DFT results

adsorbate-free Ir (111) facet, C atom (bonded to 2 H, C and S) of intact adsorbed EtSH, coverage = 0.98/nm2 by PBEsol ΔSCF on r²SCAN+rVV10 geometries (remark: its lab check passed, but had no case like this) → C 1s core-level binding energy relative to E_F (calibrated against one experimental peak) 284.87 eV
SiH3F(a) → SiH3(a) + F(a) on the Mo(111) facet by optB88-vdW//rev-vdW-DF2 (remark: the same calculation in rev-vdW-DF2 missed its lab check; it probably has a faster way to split; DFT didn't follow the whole path) → transition-state energy relative to the adsorbed reactant 0.10 eV, TS energy vs. gas-phase reactant -1.30 eV
gas-phase reaction Ru(acac)3 → Ru(CH3C(O)CHCO)(acac)2 + CH3, acac: acetylacetonate by optB88-vdW//PBE0-D3(BJ) (remark: not checked against measurements) → enthalpy of reaction at 298 K 235.0 kJ/mol
beta-trisilicon tetranitride [P63/m], point defect As(N), charge -1, spin 1/2, on the N site with 3 Si at a mean 1.74 Å, about C1 symmetry, nucleus: Si with 4 N at 1.73 to 1.76 Å, 3.17 Å from the atom with the most spin by r²SCAN on HSE06 geometries (remark: this charge is never the stable one) → site spin magnetisation (Voronoi-cell integration) 0.022 electrons
amorphous InGaZnO4 quenched at 3 K/ps, Ga atom (neighbours O at 1.81, 1.83, 1.86 and 1.89 Å; nearest metal Zn at 2.68 Å; 3.72 Å from the defect) at an O vacancy (charge +1; the missing O was bonded to 2 Ga and 1 Zn; nearest metals Ga at 1.8 Å, Zn at 2.0 Å, Ga at 2.6 Å, Ga at 3.0 Å and Zn at 3.5 Å) by LAK on r²SCAN geometries (remark: not checked against measurements; a learned potential made the glass; the isotropic part lacks core polarization; this form is never the stable one in HSE06) → Fermi contact term of the ⁶⁹Ga nucleus 62.9 MHz, ⁶⁹Ga principal hyperfine coupling (smallest in magnitude) 60.5 MHz, ⁶⁹Ga HFC tensor principal value of intermediate magnitude 61.1 MHz, gallium-69 principal hyperfine parameter A of largest magnitude 67.2 MHz
bare TiN(100), ordered monolayer of the phosphonic acid C4H11O3P (R-PO(OH)2 → RPO3* + H2, R = butyl), 3.2 molecules per nm², 2 per cell by BEEF-vdW on rev-vdW-DF2 geometries (remark: this kind of calculation missed its lab check; such changes were mostly too negative) → change in work function after coating (Δφ) 0.98 eV
gaseous InFI2, name: fluorodiiodoindium by CCSD(T)//ωB97X-D3(BJ) (remark: not checked against measurements) → vertical IE 10.01 eV, adiabatic ionization energy 9.82 eV, EA_ad 2.38 eV
amorphous SiO2 with 4.1 OH per nm², bis(acetylacetonato)dicarbonylruthenium adsorbed on a full inhibitor layer of (dimethylamino)trimethylsilane (bound by SiMe3(NMe2) + H* → SiC3H9* + C2H7N; 2.8 per nm²), less one molecule per cell,, 1.45 nm² cell by transition-state theory on ωB97M-V//r²SCAN+rVV10 (remark: not checked against measurements; crowded by its periodic images; one patch of a glass that a learned potential made; the slab has a lower form; with estimated vibrations) → Arrhenius activation energy of molecular desorption at 250 °C 0.73 eV, log10 k_des (k_des in s⁻¹) for desorption of the intact molecule at 150 °C 10.0, log10 k_des (k_des in s⁻¹) for desorption of the intact molecule at 250 °C 11.7, log10 k_des (k_des in s⁻¹) for desorption of the intact molecule at 350 °C 12.8